Formula; Symmetry; Method; Result
Sb8Se5S7; Pm; PET-MAD-S 1.6+D3(BJ) (machine-learned potential); "modulus of rigidity (Hill average) 13.75 GPa; isotropic Young's modulus in the Voigt–Reuss–Hill (VRH) scheme 34.42 GPa; Voigt-Reuss-Hill Poisson ratio ν_VRH 0.252"
tetragonal LaY₃O₄I₄; I4mm; MACE-MPA-0+D3(BJ) (machine-learned potential); "modulus of rigidity (Hill average) 23.09 GPa; isotropic Young's modulus in the Voigt–Reuss–Hill (VRH) scheme 55.49 GPa; highest phonon frequency at q = 0 for the cell used in the calculation 544.6 cm^-1; enthalpy of mixing ΔH_mix from the P4/nmm end members LaOI and YOI 11.45 meV/atom; Voigt-Reuss-Hill Poisson ratio ν_VRH 0.201"
monoclinic PdAsP; Cc; PET-OMat-S (machine-learned potential); "modulus of rigidity (Hill average) 43.45 GPa; isotropic Young's modulus in the Voigt–Reuss–Hill (VRH) scheme 112.4 GPa; highest phonon frequency at q = 0 for the cell used in the calculation 377.0 cm^-1; enthalpy of mixing ΔH_mix from the C2/c end members PdAs₂ and PdP₂ 23.92 meV/atom; Voigt-Reuss-Hill Poisson ratio ν_VRH 0.294; longitudinal wave speed c_L in a polycrystal 4.894 km s⁻¹"
trigonal ScSn₂SbSe₅; P3m1; rVV10; "modulus of rigidity (Hill average) 22.87 GPa; isotropic Young's modulus in the Voigt–Reuss–Hill (VRH) scheme 58.34 GPa; second-order elastic constant C11 80.65 GPa; second-order elastic constant C12 27.64 GPa; second-order elastic constant C13 27.94 GPa; second-order elastic constant C33 63.80 GPa"
Lu3AlO6; R-3; SevenNet-l3i5 (machine-learned potential); "modulus of rigidity (Hill average) 75.34 GPa; isotropic Young's modulus in the Voigt–Reuss–Hill (VRH) scheme 196.2 GPa; second-order elastic constant C11 292.0 GPa; second-order elastic constant C12 104.8 GPa; second-order elastic constant C13 120.3 GPa; second-order elastic constant C33 221.1 GPa"
Sn2PtS2Se4; Cm; PET-OMAD-S+D3(BJ) (machine-learned potential); "modulus of rigidity (Hill average) 28.87 GPa; isotropic Young's modulus in the Voigt–Reuss–Hill (VRH) scheme 73.63 GPa; Voigt-Reuss-Hill Poisson ratio ν_VRH 0.275"
orthorhombic Sn₃Si₂CGe₄; Imm2; PET-OMat-S (machine-learned potential); "modulus of rigidity (Hill average) 39.02 GPa; isotropic Young's modulus in the Voigt–Reuss–Hill (VRH) scheme 96.80 GPa; highest phonon frequency at q = 0 for the cell used in the calculation 715.3 cm^-1; enthalpy of mixing ΔH_mix from the Imm2 end members Si₅CGe₄ and Sn₅CGe₄ -15.81 meV/atom"
orthorhombic Sr₄In₂PN; Amm2; PET-OMat-S (machine-learned potential); "modulus of rigidity (Hill average) 14.08 GPa; isotropic Young's modulus in the Voigt–Reuss–Hill (VRH) scheme 36.27 GPa; Voigt-Reuss-Hill Poisson ratio ν_VRH 0.288; longitudinal wave speed c_L in a polycrystal 3.343 km s⁻¹; shear sound speed (polycrystalline) 1.824 km s⁻¹; elastic Debye temperature θ_D 193.5 K"
monoclinic Cd₄ZnSeS₄; Cm; Stillinger-Weber (force field); "modulus of rigidity (Hill average) 35.30 GPa; isotropic Young's modulus in the Voigt–Reuss–Hill (VRH) scheme 88.97 GPa; highest phonon frequency at q = 0 for the cell used in the calculation 424.4 cm^-1; enthalpy of mixing ΔH_mix from the Cm end members Cd₄ZnS₅ and Cd₄ZnSe₅ 1.836 meV/atom; Voigt-Reuss-Hill Poisson ratio ν_VRH 0.260; longitudinal wave speed c_L in a polycrystal 4.694 km s⁻¹"
trigonal Cd₂STe; P3m1; Stillinger-Weber (force field); "modulus of rigidity (Hill average) 26.17 GPa; isotropic Young's modulus in the Voigt–Reuss–Hill (VRH) scheme 66.60 GPa; second-order elastic constant C11 81.09 GPa; second-order elastic constant C12 31.33 GPa; second-order elastic constant C13 29.95 GPa; second-order elastic constant C33 94.60 GPa"
orthorhombic SnGeSi₁₄; Amm2; GFN1-xTB (tight binding); "modulus of rigidity (Hill average) 43.19 GPa; isotropic Young's modulus in the Voigt–Reuss–Hill (VRH) scheme 110.2 GPa; highest phonon frequency at q = 0 for the cell used in the calculation 464.9 cm^-1; enthalpy of mixing ΔH_mix from the Pmm2 end members GeSi₇ and SnSi₇ -15.76 meV/atom"
tetragonal IrCoNiAl₃; P4mm; PET-OMat-S (machine-learned potential); "modulus of rigidity (Hill average) 93.48 GPa; isotropic Young's modulus in the Voigt–Reuss–Hill (VRH) scheme 239.6 GPa; second-order elastic constant C11 272.4 GPa; second-order elastic constant C12 133.8 GPa; second-order elastic constant C13 144.3 GPa; second-order elastic constant C33 253.3 GPa"
monoclinic InAlO₃; Cm; SevenNet-l3i5 (machine-learned potential); "modulus of rigidity (Hill average) 52.67 GPa; isotropic Young's modulus in the Voigt–Reuss–Hill (VRH) scheme 133.6 GPa; highest phonon frequency at q = 0 for the cell used in the calculation 722.5 cm^-1; Voigt-Reuss-Hill Poisson ratio ν_VRH 0.269; longitudinal wave speed c_L in a polycrystal 5.526 km s⁻¹; shear sound speed (polycrystalline) 3.108 km s⁻¹"
tetragonal Hg₂SeS; P4̄m2; PET-MAD-S 1.6 (machine-learned potential); "modulus of rigidity (Hill average) 13.24 GPa; isotropic Young's modulus in the Voigt–Reuss–Hill (VRH) scheme 36.51 GPa; enthalpy of mixing ΔH_mix from the F4̄3m end members HgSe and HgS 4.938 meV/atom; Voigt-Reuss-Hill Poisson ratio ν_VRH 0.378; longitudinal wave speed c_L in a polycrystal 2.980 km s⁻¹; shear sound speed (polycrystalline) 1.319 km s⁻¹"
cubic Sr₄ZrTi₃O₁₂; Im3̄m; rigid-ion Morse (force field); "modulus of rigidity (Hill average) 96.37 GPa; isotropic Young's modulus in the Voigt–Reuss–Hill (VRH) scheme 243.4 GPa; highest phonon frequency at q = 0 for the cell used in the calculation 866.0 cm^-1; Voigt-Reuss-Hill Poisson ratio ν_VRH 0.263; longitudinal wave speed c_L in a polycrystal 7.658 km s⁻¹; shear sound speed (polycrystalline) 4.342 km s⁻¹"
rhombohedral In₄Si₃GeO₁₄; R3̄m; SevenNet-0+D3(BJ) (machine-learned potential); "modulus of rigidity (Hill average) 84.88 GPa; isotropic Young's modulus in the Voigt–Reuss–Hill (VRH) scheme 225.8 GPa; highest phonon frequency at q = 0 for the cell used in the calculation 838.8 cm^-1; Voigt-Reuss-Hill Poisson ratio ν_VRH 0.330; longitudinal wave speed c_L in a polycrystal 7.266 km s⁻¹; shear sound speed (polycrystalline) 3.661 km s⁻¹"